Relaxed structures from a DFT study of these cases:
- a 2-atom Zn cluster on bare RuAl(110)
- a single Zn adatom on bare RuAl(110)
- a 3-atom Zn cluster on bare RuAl(110)
- a 4-atom Zn cluster on bare RuAl(110)
- a 5-atom Zn cluster on bare RuAl(110)
- a 6-atom Zn cluster on bare RuAl(110)

They can include metastable forms and reference structures, such as a clean host or a free molecule. Learned potentials proposed many of the starting structures, and made any amorphous part.

A slab (Al32Ru32Zn), relaxed in PBEsol with the first 32 atoms held:
65
Lattice="11.9071 0 0 -5.9535 8.4196 0 0 0 24.8" pbc="T T F"
Al 1.488 0 2
Al 4.465 0 2
Al 7.442 0 2
Al 10.419 0 2
Ru 0 2.105 2
Ru 2.977 2.105 2
Ru 5.954 2.105 2
Ru 8.93 2.105 2
Al -1.488 4.21 2
Al 1.488 4.21 2
Al 4.465 4.21 2
Al 7.442 4.21 2
Ru -2.977 6.315 2
Ru 0 6.315 2
Ru 2.977 6.315 2
Ru 5.954 6.315 2
Ru 0 0 4.105
Ru 2.977 0 4.105
Ru 5.954 0 4.105
Ru 8.93 0 4.105
Al -1.488 2.105 4.105
Al 1.488 2.105 4.105
Al 4.465 2.105 4.105
Al 7.442 2.105 4.105
Ru -2.977 4.21 4.105
Ru 0 4.21 4.105
Ru 2.977 4.21 4.105
Ru 5.954 4.21 4.105
Al -4.465 6.315 4.105
Al -1.488 6.315 4.105
Al 1.488 6.315 4.105
Al 4.465 6.315 4.105
Al 1.488 0 6.182
Al 7.442 0 6.182
Al 10.419 0.002 6.184
Ru -0.002 2.107 6.19
Ru 2.976 2.102 6.194
Ru 5.955 2.102 6.194
Ru 8.933 2.107 6.19
Al -1.489 4.21 6.179
Al 1.487 4.21 6.175
Al 4.465 4.21 6.205
Al 7.444 4.21 6.175
Ru -2.974 6.313 6.19
Ru -0.002 6.313 6.19
Ru 2.976 6.318 6.194
Ru 5.955 6.318 6.194
Al -1.488 8.418 6.184
Ru 0.004 0.007 8.259
Ru 8.926 0.007 8.26
Al -1.488 2.108 8.306
Al 1.486 2.102 8.311
Al 4.465 2.101 8.289
Al 7.444 2.103 8.311
Ru -2.974 4.21 8.254
Ru -0.002 4.21 8.254
Ru 2.935 4.21 8.288
Ru 5.995 4.21 8.288
Al -4.463 6.317 8.311
Al -1.488 6.312 8.306
Al 1.487 6.317 8.311
Al 4.465 6.318 8.289
Ru -2.981 8.413 8.259
Ru 0.005 8.412 8.26
Zn 4.465 4.21 10.232

A slab (Al32Ru32Zn, net moment 0.2 μB), relaxed in r2SCAN+rVV10 with the first 32 atoms held:
65
Lattice="11.9071 0 0 -5.9535 8.4196 0 0 0 24.8" pbc="T T F"
Al 1.488 0 2
Al 4.465 0 2
Al 7.442 0 2
Al 10.419 0 2
Ru 0 2.105 2
Ru 2.977 2.105 2
Ru 5.954 2.105 2
Ru 8.93 2.105 2
Al -1.488 4.21 2
Al 1.488 4.21 2
Al 4.465 4.21 2
Al 7.442 4.21 2
Ru -2.977 6.315 2
Ru 0 6.315 2
Ru 2.977 6.315 2
Ru 5.954 6.315 2
Ru 0 0 4.105
Ru 2.977 0 4.105
Ru 5.954 0 4.105
Ru 8.93 0 4.105
Al -1.488 2.105 4.105
Al 1.488 2.105 4.105
Al 4.465 2.105 4.105
Al 7.442 2.105 4.105
Ru -2.977 4.21 4.105
Ru 0 4.21 4.105
Ru 2.977 4.21 4.105
Ru 5.954 4.21 4.105
Al -4.465 6.315 4.105
Al -1.488 6.315 4.105
Al 1.488 6.315 4.105
Al 4.465 6.315 4.105
Al 1.488 0 6.188
Al 7.442 0 6.188
Al 10.419 0.002 6.19
Ru -0.003 2.107 6.196
Ru 2.976 2.101 6.199
Ru 5.955 2.101 6.199
Ru 8.934 2.107 6.196
Al -1.488 4.21 6.178
Al 1.487 4.21 6.177
Al 4.465 4.21 6.207
Al 7.444 4.21 6.177
Ru -2.973 6.313 6.196
Ru -0.003 6.312 6.196
Ru 2.975 6.319 6.199
Ru 5.955 6.319 6.199
Al -1.488 8.418 6.19
Ru 0.005 0.006 8.289
Ru 8.925 0.006 8.289
Al 1.485 2.103 8.293
Al 4.465 2.107 8.277
Al 7.446 2.103 8.293
Al 10.419 2.103 8.293
Ru -2.969 4.21 8.283
Ru -0.007 4.21 8.283
Ru 2.93 4.21 8.312
Ru 6 4.21 8.312
Al -4.461 6.317 8.293
Al -1.488 6.317 8.293
Al 1.485 6.317 8.293
Al 4.465 6.312 8.277
Ru -2.982 8.414 8.289
Ru 0.005 8.414 8.289
Zn 4.465 4.21 10.249

A slab (Al32Ru32Zn), relaxed in RPBE with the first 32 atoms held:
65
Lattice="11.9071 0 0 -5.9535 8.4196 0 0 0 24.8" pbc="T T F"
Al 1.488 0 2
Al 4.465 0 2
Al 7.442 0 2
Al 10.419 0 2
Ru 0 2.105 2
Ru 2.977 2.105 2
Ru 5.954 2.105 2
Ru 8.93 2.105 2
Al -1.488 4.21 2
Al 1.488 4.21 2
Al 4.465 4.21 2
Al 7.442 4.21 2
Ru -2.977 6.315 2
Ru 0 6.315 2
Ru 2.977 6.315 2
Ru 5.954 6.315 2
Ru 0 0 4.105
Ru 2.977 0 4.105
Ru 5.954 0 4.105
Ru 8.93 0 4.105
Al -1.488 2.105 4.105
Al 1.488 2.105 4.105
Al 4.465 2.105 4.105
Al 7.442 2.105 4.105
Ru -2.977 4.21 4.105
Ru 0 4.21 4.105
Ru 2.977 4.21 4.105
Ru 5.954 4.21 4.105
Al -4.465 6.315 4.105
Al -1.488 6.315 4.105
Al 1.488 6.315 4.105
Al 4.465 6.315 4.105
Al 1.488 0 6.24
Al 7.442 0 6.24
Al 10.419 0.003 6.243
Ru -0.002 2.107 6.241
Ru 2.975 2.103 6.245
Ru 5.955 2.103 6.245
Ru 8.932 2.108 6.241
Al -1.488 4.21 6.235
Al 1.491 4.21 6.238
Al 7.44 4.21 6.239
Ru -2.975 6.312 6.241
Ru -0.002 6.312 6.241
Ru 2.975 6.317 6.245
Ru 5.955 6.317 6.245
Al -1.488 8.417 6.243
Al 4.465 4.21 6.261
Ru 0.007 0.006 8.381
Ru 8.923 0.006 8.381
Al 1.486 2.107 8.409
Al 4.465 2.1 8.383
Al 7.445 2.107 8.409
Al 10.419 2.102 8.405
Ru -2.969 4.21 8.374
Ru -0.008 4.21 8.374
Ru 2.951 4.21 8.421
Ru 5.979 4.21 8.421
Al -4.462 6.312 8.409
Al -1.488 6.318 8.405
Al 1.486 6.312 8.409
Al 4.465 6.32 8.383
Ru -2.984 8.413 8.381
Ru 0.007 8.414 8.381
Zn 4.465 4.21 10.476

A slab (Al32Ru32Zn2), relaxed in PBEsol with the first 32 atoms held:
66
Lattice="11.9071 0 0 -5.9535 8.4196 0 0 0 24.8" pbc="T T F"
Al 1.488 0 2
Al 4.465 0 2
Al 7.442 0 2
Al 10.419 0 2
Ru 0 2.105 2
Ru 2.977 2.105 2
Ru 5.954 2.105 2
Ru 8.93 2.105 2
Al -1.488 4.21 2
Al 1.488 4.21 2
Al 4.465 4.21 2
Al 7.442 4.21 2
Ru -2.977 6.315 2
Ru 0 6.315 2
Ru 2.977 6.315 2
Ru 5.954 6.315 2
Ru 0 0 4.105
Ru 2.977 0 4.105
Ru 5.954 0 4.105
Ru 8.93 0 4.105
Al -1.488 2.105 4.105
Al 1.488 2.105 4.105
Al 4.465 2.105 4.105
Al 7.442 2.105 4.105
Ru -2.977 4.21 4.105
Ru 0 4.21 4.105
Ru 2.977 4.21 4.105
Ru 5.954 4.21 4.105
Al -4.465 6.315 4.105
Al -1.488 6.315 4.105
Al 1.488 6.315 4.105
Al 4.465 6.315 4.105
Al 1.487 0 6.172
Al 4.444 0 6.206
Al 7.463 0 6.206
Al 10.421 0 6.172
Ru 0 2.105 6.188
Ru 2.967 2.108 6.192
Ru 5.954 2.1 6.197
Ru 8.94 2.108 6.193
Al -1.487 4.213 6.18
Al 1.487 4.213 6.18
Al 4.467 4.207 6.18
Al 7.44 4.207 6.18
Ru -2.986 6.312 6.193
Ru 0 6.32 6.198
Ru 2.986 6.312 6.193
Ru 5.954 6.315 6.188
Ru 0 0 8.245
Ru 2.914 0 8.321
Ru 5.954 0 8.286
Ru 8.993 0 8.321
Al -1.477 2.113 8.318
Al 1.478 2.113 8.317
Al 4.445 2.107 8.284
Al 7.462 2.108 8.284
Ru -2.977 4.21 8.253
Ru 0 4.212 8.256
Ru 2.977 4.21 8.253
Ru 5.953 4.207 8.256
Al -1.508 6.312 8.284
Al 1.509 6.312 8.284
Al 4.476 6.307 8.317
Al 7.431 6.307 8.317
Zn 4.484 0 10.24
Zn 7.423 0 10.24

A slab (Al32Ru32Zn2), relaxed in PBEsol with the first 32 atoms held:
66
Lattice="11.9071 0 0 -5.9535 8.4196 0 0 0 24.8" pbc="T T F"
Al 1.488 0 2
Al 4.465 0 2
Al 7.442 0 2
Al 10.419 0 2
Ru 0 2.105 2
Ru 2.977 2.105 2
Ru 5.954 2.105 2
Ru 8.93 2.105 2
Al -1.488 4.21 2
Al 1.488 4.21 2
Al 4.465 4.21 2
Al 7.442 4.21 2
Ru -2.977 6.315 2
Ru 0 6.315 2
Ru 2.977 6.315 2
Ru 5.954 6.315 2
Ru 0 0 4.105
Ru 2.977 0 4.105
Ru 5.954 0 4.105
Ru 8.93 0 4.105
Al -1.488 2.105 4.105
Al 1.488 2.105 4.105
Al 4.465 2.105 4.105
Al 7.442 2.105 4.105
Ru -2.977 4.21 4.105
Ru 0 4.21 4.105
Ru 2.977 4.21 4.105
Ru 5.954 4.21 4.105
Al -4.465 6.315 4.105
Al -1.488 6.315 4.105
Al 1.488 6.315 4.105
Al 4.465 6.315 4.105
Al 4.465 0 6.186
Al 7.442 0.003 6.177
Al 10.418 0 6.186
Ru 0 2.102 6.198
Ru 2.976 2.103 6.198
Ru 5.956 2.106 6.192
Ru 8.928 2.107 6.192
Al -1.491 4.21 6.159
Al 1.488 4.21 6.219
Al 4.469 4.21 6.16
Al 7.441 4.21 6.182
Ru -2.979 6.313 6.192
Ru 0 6.317 6.198
Ru 2.976 6.317 6.198
Ru 5.956 6.314 6.191
Al -4.464 8.417 6.177
Ru 5.971 0.003 8.259
Ru 8.912 0.002 8.26
Al 1.489 2.132 8.295
Al 4.471 2.075 8.312
Al 7.442 2.128 8.307
Al 10.412 2.073 8.313
Ru -2.952 4.209 8.252
Ru -0.082 4.21 8.294
Ru 3.058 4.21 8.292
Ru 5.93 4.21 8.253
Al -1.495 6.345 8.313
Al 1.487 6.288 8.296
Al 4.473 6.345 8.313
Al 7.443 6.29 8.307
Ru -5.935 8.417 8.259
Ru -2.994 8.416 8.26
Zn 1.488 4.209 10.21
Zn 1.512 4.209 12.695

A slab (Al32Ru32Zn2), relaxed in PBEsol with the first 32 atoms held:
66
Lattice="11.9071 0 0 -5.9535 8.4196 0 0 0 24.8" pbc="T T F"
Al 1.488 0 2
Al 4.465 0 2
Al 7.442 0 2
Al 10.419 0 2
Ru 0 2.105 2
Ru 2.977 2.105 2
Ru 5.954 2.105 2
Ru 8.93 2.105 2
Al -1.488 4.21 2
Al 1.488 4.21 2
Al 4.465 4.21 2
Al 7.442 4.21 2
Ru -2.977 6.315 2
Ru 0 6.315 2
Ru 2.977 6.315 2
Ru 5.954 6.315 2
Ru 0 0 4.105
Ru 2.977 0 4.105
Ru 5.954 0 4.105
Ru 8.93 0 4.105
Al -1.488 2.105 4.105
Al 1.488 2.105 4.105
Al 4.465 2.105 4.105
Al 7.442 2.105 4.105
Ru -2.977 4.21 4.105
Ru 0 4.21 4.105
Ru 2.977 4.21 4.105
Ru 5.954 4.21 4.105
Al -4.465 6.315 4.105
Al -1.488 6.315 4.105
Al 1.488 6.315 4.105
Al 4.465 6.315 4.105
Al 1.488 0 6.187
Al 7.441 0 6.188
Al 10.419 0.002 6.178
Ru -0.002 2.106 6.19
Ru 2.975 2.102 6.195
Ru 5.953 2.104 6.196
Ru 8.934 2.106 6.189
Al -1.489 4.21 6.185
Al 1.485 4.21 6.16
Al 4.463 4.21 6.22
Al 7.448 4.21 6.16
Ru -2.974 6.314 6.189
Ru -0.002 6.313 6.19
Ru 2.977 6.318 6.197
Ru 5.952 6.316 6.196
Al -1.488 8.418 6.178
Ru 8.95 0.003 8.261
Ru 11.888 0.002 8.263
Al -1.488 2.132 8.307
Al 1.484 2.073 8.315
Al 4.462 2.127 8.289
Al 7.451 2.068 8.307
Ru 0.028 4.209 8.252
Ru 2.896 4.209 8.301
Ru 6.044 4.209 8.286
Ru 8.903 4.209 8.258
Al -4.458 6.349 8.308
Al -1.488 6.286 8.307
Al 1.484 6.345 8.315
Al 4.463 6.286 8.296
Ru -2.958 8.414 8.261
Ru -0.018 8.415 8.263
Zn 4.446 4.185 10.201
Zn 5.603 3.887 12.372

A slab (Al32Ru32Zn2, net moment 0.7 μB), relaxed in r2SCAN+rVV10 with the first 32 atoms held:
66
Lattice="11.9071 0 0 -5.9535 8.4196 0 0 0 24.8" pbc="T T F"
Al 1.488 0 2
Al 4.465 0 2
Al 7.442 0 2
Al 10.419 0 2
Ru 0 2.105 2
Ru 2.977 2.105 2
Ru 5.954 2.105 2
Ru 8.93 2.105 2
Al -1.488 4.21 2
Al 1.488 4.21 2
Al 4.465 4.21 2
Al 7.442 4.21 2
Ru -2.977 6.315 2
Ru 0 6.315 2
Ru 2.977 6.315 2
Ru 5.954 6.315 2
Ru 0 0 4.105
Ru 2.977 0 4.105
Ru 5.954 0 4.105
Ru 8.93 0 4.105
Al -1.488 2.105 4.105
Al 1.488 2.105 4.105
Al 4.465 2.105 4.105
Al 7.442 2.105 4.105
Ru -2.977 4.21 4.105
Ru 0 4.21 4.105
Ru 2.977 4.21 4.105
Ru 5.954 4.21 4.105
Al -4.465 6.315 4.105
Al -1.488 6.315 4.105
Al 1.488 6.315 4.105
Al 4.465 6.315 4.105
Al 1.485 0 6.172
Al 4.444 0 6.21
Al 7.464 0 6.21
Al 10.422 0 6.172
Ru 0 2.107 6.191
Ru 2.966 2.108 6.196
Ru 5.954 2.102 6.203
Ru 8.941 2.108 6.196
Al -1.488 4.214 6.188
Al 1.488 4.214 6.188
Al 4.466 4.206 6.188
Al 7.441 4.206 6.188
Ru -2.988 6.311 6.196
Ru 0 6.318 6.203
Ru 2.988 6.311 6.196
Ru 5.954 6.313 6.191
Ru 0 0 8.27
Ru 2.901 0 8.341
Ru 5.954 0 8.308
Ru 9.006 0 8.342
Al -1.474 2.116 8.299
Al 1.474 2.116 8.299
Al 4.441 2.099 8.27
Al 7.467 2.1 8.27
Ru -2.977 4.21 8.285
Ru 0 4.216 8.284
Ru 2.977 4.21 8.285
Ru 5.953 4.203 8.284
Al -1.513 6.32 8.27
Al 1.513 6.32 8.27
Al 4.479 6.304 8.299
Al 7.428 6.303 8.299
Zn 4.487 0 10.252
Zn 7.42 0 10.252

A slab (Al32Ru32Zn2), relaxed in RPBE with the first 32 atoms held:
66
Lattice="11.9071 0 0 -5.9535 8.4196 0 0 0 24.8" pbc="T T F"
Al 1.488 0 2
Al 4.465 0 2
Al 7.442 0 2
Al 10.419 0 2
Ru 0 2.105 2
Ru 2.977 2.105 2
Ru 5.954 2.105 2
Ru 8.93 2.105 2
Al -1.488 4.21 2
Al 1.488 4.21 2
Al 4.465 4.21 2
Al 7.442 4.21 2
Ru -2.977 6.315 2
Ru 0 6.315 2
Ru 2.977 6.315 2
Ru 5.954 6.315 2
Ru 0 0 4.105
Ru 2.977 0 4.105
Ru 5.954 0 4.105
Ru 8.93 0 4.105
Al -1.488 2.105 4.105
Al 1.488 2.105 4.105
Al 4.465 2.105 4.105
Al 7.442 2.105 4.105
Ru -2.977 4.21 4.105
Ru 0 4.21 4.105
Ru 2.977 4.21 4.105
Ru 5.954 4.21 4.105
Al -4.465 6.315 4.105
Al -1.488 6.315 4.105
Al 1.488 6.315 4.105
Al 4.465 6.315 4.105
Al 1.491 0 6.228
Al 10.416 0 6.228
Ru 0 2.104 6.238
Ru 2.968 2.107 6.244
Ru 5.954 2.097 6.249
Ru 8.94 2.107 6.244
Al -1.486 4.213 6.238
Al 1.486 4.213 6.238
Al 4.468 4.207 6.238
Al 7.439 4.207 6.238
Ru -2.986 6.312 6.244
Ru 0 6.323 6.249
Ru 2.986 6.312 6.244
Ru 5.954 6.316 6.238
Al 4.447 0 6.273
Al 7.46 0 6.274
Ru 0 0 8.353
Ru 5.954 0 8.432
Al -1.473 2.118 8.414
Al 1.474 2.118 8.414
Al 4.442 2.099 8.378
Al 7.465 2.099 8.378
Ru -2.977 4.21 8.373
Ru 0 4.22 8.378
Ru 2.977 4.21 8.373
Ru 5.954 4.2 8.378
Al -1.512 6.32 8.378
Al 1.512 6.32 8.378
Al 4.48 6.302 8.414
Al 7.427 6.302 8.414
Ru 2.909 0 8.456
Ru 8.998 0 8.456
Zn 4.464 0 10.463
Zn 7.444 0 10.463

A slab (Al32Ru32Zn2, net moment 0.1 μB), relaxed in r2SCAN+rVV10 with the first 32 atoms held:
66
Lattice="11.9071 0 0 -5.9535 8.4196 0 0 0 24.8" pbc="T T F"
Al 1.488 0 2
Al 4.465 0 2
Al 7.442 0 2
Al 10.419 0 2
Ru 0 2.105 2
Ru 2.977 2.105 2
Ru 5.954 2.105 2
Ru 8.93 2.105 2
Al -1.488 4.21 2
Al 1.488 4.21 2
Al 4.465 4.21 2
Al 7.442 4.21 2
Ru -2.977 6.315 2
Ru 0 6.315 2
Ru 2.977 6.315 2
Ru 5.954 6.315 2
Ru 0 0 4.105
Ru 2.977 0 4.105
Ru 5.954 0 4.105
Ru 8.93 0 4.105
Al -1.488 2.105 4.105
Al 1.488 2.105 4.105
Al 4.465 2.105 4.105
Al 7.442 2.105 4.105
Ru -2.977 4.21 4.105
Ru 0 4.21 4.105
Ru 2.977 4.21 4.105
Ru 5.954 4.21 4.105
Al -4.465 6.315 4.105
Al -1.488 6.315 4.105
Al 1.488 6.315 4.105
Al 4.465 6.315 4.105
Al 4.465 0 6.191
Al 7.442 0.003 6.184
Al 10.418 0 6.191
Ru 0 2.102 6.203
Ru 2.976 2.102 6.202
Ru 5.956 2.106 6.196
Ru 8.928 2.107 6.196
Al -1.492 4.21 6.164
Al 1.488 4.21 6.22
Al 4.47 4.21 6.164
Al 7.442 4.21 6.185
Ru -2.979 6.314 6.196
Ru 0 6.318 6.203
Ru 2.976 6.318 6.203
Ru 5.956 6.314 6.196
Al -4.465 8.417 6.184
Ru 5.968 0.003 8.29
Ru 8.915 0.002 8.29
Al 1.489 2.133 8.282
Al 4.472 2.077 8.296
Al 7.442 2.126 8.292
Al 10.412 2.075 8.296
Ru -2.955 4.209 8.281
Ru -0.082 4.21 8.316
Ru 3.058 4.21 8.315
Ru 5.932 4.21 8.281
Al -1.495 6.343 8.296
Al 1.487 6.287 8.282
Al 4.473 6.343 8.296
Al 7.442 6.293 8.292
Ru -5.937 8.417 8.289
Ru -2.992 8.417 8.29
Zn 1.488 4.21 10.221
Zn 1.51 4.209 12.703

A slab (Al32Ru32Zn2), relaxed in RPBE with the first 32 atoms held:
66
Lattice="11.9071 0 0 -5.9535 8.4196 0 0 0 24.8" pbc="T T F"
Al 1.488 0 2
Al 4.465 0 2
Al 7.442 0 2
Al 10.419 0 2
Ru 0 2.105 2
Ru 2.977 2.105 2
Ru 5.954 2.105 2
Ru 8.93 2.105 2
Al -1.488 4.21 2
Al 1.488 4.21 2
Al 4.465 4.21 2
Al 7.442 4.21 2
Ru -2.977 6.315 2
Ru 0 6.315 2
Ru 2.977 6.315 2
Ru 5.954 6.315 2
Ru 0 0 4.105
Ru 2.977 0 4.105
Ru 5.954 0 4.105
Ru 8.93 0 4.105
Al -1.488 2.105 4.105
Al 1.488 2.105 4.105
Al 4.465 2.105 4.105
Al 7.442 2.105 4.105
Ru -2.977 4.21 4.105
Ru 0 4.21 4.105
Ru 2.977 4.21 4.105
Ru 5.954 4.21 4.105
Al -4.465 6.315 4.105
Al -1.488 6.315 4.105
Al 1.488 6.315 4.105
Al 4.465 6.315 4.105
Al 4.465 0 6.243
Al 7.442 0.003 6.239
Al 10.419 0 6.243
Ru 0 2.103 6.247
Ru 2.977 2.103 6.247
Ru 5.956 2.107 6.241
Ru 8.928 2.107 6.241
Al -1.488 4.21 6.226
Al 4.465 4.21 6.226
Al 7.442 4.21 6.236
Ru -2.979 6.313 6.241
Ru 0 6.317 6.248
Ru 2.977 6.316 6.247
Ru 5.956 6.313 6.241
Al -4.465 8.417 6.239
Al 1.488 4.21 6.274
Ru 5.962 0.002 8.382
Ru 8.922 0.002 8.382
Al 1.488 2.125 8.391
Al 4.472 2.086 8.41
Al 7.442 2.118 8.405
Al 10.412 2.086 8.41
Ru -2.966 4.21 8.372
Ru -0.058 4.21 8.425
Ru 3.034 4.21 8.425
Ru 5.943 4.21 8.372
Al -1.495 6.334 8.41
Al 1.488 6.295 8.391
Al 4.473 6.334 8.41
Al 7.442 6.302 8.405
Ru -5.945 8.418 8.382
Ru -2.985 8.418 8.382
Zn 1.488 4.21 10.462
Zn 1.484 4.21 13.097

A slab (Al32Ru32Zn3), relaxed in PBEsol with the first 32 atoms held:
67
Lattice="11.9071 0 0 -5.9535 8.4196 0 0 0 24.8" pbc="T T F"
Al 1.488 0 2
Al 4.465 0 2
Al 7.442 0 2
Al 10.419 0 2
Ru 0 2.105 2
Ru 2.977 2.105 2
Ru 5.954 2.105 2
Ru 8.93 2.105 2
Al -1.488 4.21 2
Al 1.488 4.21 2
Al 4.465 4.21 2
Al 7.442 4.21 2
Ru -2.977 6.315 2
Ru 0 6.315 2
Ru 2.977 6.315 2
Ru 5.954 6.315 2
Ru 0 0 4.105
Ru 2.977 0 4.105
Ru 5.954 0 4.105
Ru 8.93 0 4.105
Al -1.488 2.105 4.105
Al 1.488 2.105 4.105
Al 4.465 2.105 4.105
Al 7.442 2.105 4.105
Ru -2.977 4.21 4.105
Ru 0 4.21 4.105
Ru 2.977 4.21 4.105
Ru 5.954 4.21 4.105
Al -4.465 6.315 4.105
Al -1.488 6.315 4.105
Al 1.488 6.315 4.105
Al 4.465 6.315 4.105
Al 1.489 0 6.162
Al 4.439 0 6.217
Al 7.442 0 6.191
Al 10.445 0 6.217
Ru 0.007 2.11 6.191
Ru 2.97 2.11 6.191
Ru 5.943 2.098 6.194
Ru 8.941 2.098 6.194
Al -1.489 4.21 6.173
Al 1.488 4.219 6.18
Al 4.465 4.21 6.173
Al 7.442 4.201 6.181
Ru -2.984 6.31 6.191
Ru -0.01 6.321 6.195
Ru 2.987 6.321 6.194
Ru 5.961 6.31 6.191
Ru -2.963 4.2 8.249
Ru -0.014 4.219 8.249
Ru 2.991 4.22 8.249
Ru 5.94 4.2 8.249
Ru 0.093 0 8.326
Ru 2.883 0 8.326
Ru 5.967 0 8.307
Ru 8.917 0 8.308
Al -1.46 2.094 8.288
Al 4.437 2.094 8.288
Al 7.442 2.128 8.277
Al 1.489 2.151 8.331
Al -1.517 6.326 8.288
Al 1.489 6.292 8.277
Al 4.494 6.326 8.288
Al 7.442 6.268 8.331
Zn 4.495 0 10.234
Zn 10.39 0 10.234
Zn 7.442 0 10.281

A slab (Al32Ru32Zn3), relaxed in PBEsol with the first 32 atoms held:
67
Lattice="11.9071 0 0 -5.9535 8.4196 0 0 0 24.8" pbc="T T F"
Al 1.488 0 2
Al 4.465 0 2
Al 7.442 0 2
Al 10.419 0 2
Ru 0 2.105 2
Ru 2.977 2.105 2
Ru 5.954 2.105 2
Ru 8.93 2.105 2
Al -1.488 4.21 2
Al 1.488 4.21 2
Al 4.465 4.21 2
Al 7.442 4.21 2
Ru -2.977 6.315 2
Ru 0 6.315 2
Ru 2.977 6.315 2
Ru 5.954 6.315 2
Ru 0 0 4.105
Ru 2.977 0 4.105
Ru 5.954 0 4.105
Ru 8.93 0 4.105
Al -1.488 2.105 4.105
Al 1.488 2.105 4.105
Al 4.465 2.105 4.105
Al 7.442 2.105 4.105
Ru -2.977 4.21 4.105
Ru 0 4.21 4.105
Ru 2.977 4.21 4.105
Ru 5.954 4.21 4.105
Al -4.465 6.315 4.105
Al -1.488 6.315 4.105
Al 1.488 6.315 4.105
Al 4.465 6.315 4.105
Al 1.48 0.001 6.175
Al 4.473 0 6.176
Al 7.409 0.001 6.194
Al 10.452 0.001 6.195
Ru 0.007 2.113 6.193
Ru 2.977 2.099 6.192
Ru 5.947 2.113 6.193
Ru 8.931 2.101 6.199
Al -1.493 4.21 6.18
Al 1.493 4.211 6.181
Al 4.461 4.211 6.18
Al 7.446 4.209 6.181
Ru -2.977 6.322 6.191
Ru -0.007 6.308 6.193
Ru 2.977 6.32 6.198
Ru 5.961 6.308 6.193
Ru 8.93 0.001 8.236
Ru -2.979 8.418 8.24
Al -1.471 2.099 8.296
Al 1.495 2.11 8.319
Al 4.458 2.106 8.319
Al 7.425 2.101 8.296
Ru -0.001 4.208 8.253
Ru 2.978 4.209 8.259
Ru 5.953 4.207 8.253
Ru 8.931 4.206 8.259
Al -4.459 6.306 8.319
Al -1.496 6.31 8.319
Al 1.472 6.313 8.293
Al 4.483 6.315 8.292
Ru -5.903 8.418 8.333
Ru -0.048 8.418 8.333
Zn 1.522 8.398 10.272
Zn 4.433 8.393 10.271
Zn 2.979 8.329 12.354

A slab (Al32Ru32Zn3, net moment 1.5 μB), relaxed in r2SCAN+rVV10 with the first 32 atoms held:
67
Lattice="11.9071 0 0 -5.9535 8.4196 0 0 0 24.8" pbc="T T F"
Al 1.488 0 2
Al 4.465 0 2
Al 7.442 0 2
Al 10.419 0 2
Ru 0 2.105 2
Ru 2.977 2.105 2
Ru 5.954 2.105 2
Ru 8.93 2.105 2
Al -1.488 4.21 2
Al 1.488 4.21 2
Al 4.465 4.21 2
Al 7.442 4.21 2
Ru -2.977 6.315 2
Ru 0 6.315 2
Ru 2.977 6.315 2
Ru 5.954 6.315 2
Ru 0 0 4.105
Ru 2.977 0 4.105
Ru 5.954 0 4.105
Ru 8.93 0 4.105
Al -1.488 2.105 4.105
Al 1.488 2.105 4.105
Al 4.465 2.105 4.105
Al 7.442 2.105 4.105
Ru -2.977 4.21 4.105
Ru 0 4.21 4.105
Ru 2.977 4.21 4.105
Ru 5.954 4.21 4.105
Al -4.465 6.315 4.105
Al -1.488 6.315 4.105
Al 1.488 6.315 4.105
Al 4.465 6.315 4.105
Al 1.488 0 6.161
Al 4.439 0 6.217
Al 7.442 0 6.193
Al 10.445 0 6.217
Ru 0.008 2.111 6.194
Ru 2.969 2.111 6.194
Ru 5.943 2.1 6.199
Ru 8.941 2.1 6.199
Al -1.488 4.21 6.182
Al 1.489 4.22 6.188
Al 4.465 4.21 6.182
Al 7.442 4.2 6.188
Ru -2.984 6.309 6.194
Ru -0.01 6.319 6.199
Ru 2.987 6.319 6.199
Ru 5.961 6.309 6.194
Ru 0.098 0 8.345
Ru 2.878 0 8.345
Ru 5.963 0 8.324
Ru 8.921 0 8.324
Al -1.457 2.089 8.273
Al 4.434 2.088 8.273
Al 7.442 2.122 8.262
Al 1.489 2.154 8.308
Ru -2.963 4.199 8.278
Ru -0.013 4.221 8.278
Ru 2.99 4.221 8.278
Ru 5.94 4.199 8.278
Al -1.52 6.331 8.274
Al 1.489 6.298 8.262
Al 4.497 6.331 8.273
Al 7.442 6.266 8.308
Zn 4.501 0 10.247
Zn 10.383 0 10.247
Zn 7.442 0 10.289

A slab (Al32Ru32Zn3), relaxed in RPBE with the first 32 atoms held:
67
Lattice="11.9071 0 0 -5.9535 8.4196 0 0 0 24.8" pbc="T T F"
Al 1.488 0 2
Al 4.465 0 2
Al 7.442 0 2
Al 10.419 0 2
Ru 0 2.105 2
Ru 2.977 2.105 2
Ru 5.954 2.105 2
Ru 8.93 2.105 2
Al -1.488 4.21 2
Al 1.488 4.21 2
Al 4.465 4.21 2
Al 7.442 4.21 2
Ru -2.977 6.315 2
Ru 0 6.315 2
Ru 2.977 6.315 2
Ru 5.954 6.315 2
Ru 0 0 4.105
Ru 2.977 0 4.105
Ru 5.954 0 4.105
Ru 8.93 0 4.105
Al -1.488 2.105 4.105
Al 1.488 2.105 4.105
Al 4.465 2.105 4.105
Al 7.442 2.105 4.105
Ru -2.977 4.21 4.105
Ru 0 4.21 4.105
Ru 2.977 4.21 4.105
Ru 5.954 4.21 4.105
Al -4.465 6.315 4.105
Al -1.488 6.315 4.105
Al 1.488 6.315 4.105
Al 4.465 6.315 4.105
Al 1.488 0 6.227
Ru 0.008 2.109 6.242
Ru 2.969 2.108 6.242
Ru 5.945 2.097 6.245
Ru 8.939 2.097 6.245
Al -1.488 4.21 6.233
Al 1.488 4.218 6.237
Al 4.465 4.21 6.233
Al 7.442 4.202 6.237
Ru -2.984 6.311 6.242
Ru -0.008 6.323 6.245
Ru 2.985 6.323 6.245
Ru 5.961 6.311 6.242
Al 4.447 0 6.275
Al 7.442 0 6.264
Al 10.437 0 6.275
Ru 0.07 0 8.445
Ru 2.907 0 8.445
Ru 5.959 0 8.448
Ru 8.925 0 8.448
Al -1.462 2.097 8.379
Al 1.488 2.138 8.428
Al 4.439 2.097 8.379
Al 7.442 2.118 8.369
Ru -2.969 4.202 8.368
Ru -0.007 4.217 8.368
Ru 2.984 4.217 8.368
Ru 5.946 4.202 8.368
Al -1.514 6.323 8.379
Al 1.488 6.302 8.369
Al 4.491 6.323 8.379
Al 7.442 6.282 8.428
Zn 4.488 0 10.46
Zn 7.442 0 10.498
Zn 10.396 0 10.46
